First-principles data

- MnC18N5H16O4 in P-1, uniaxial strain ∥ [001]: +3%: r2SCAN+rVV10 largest O–ligand distance in the first coordination shell 1.462 angstrom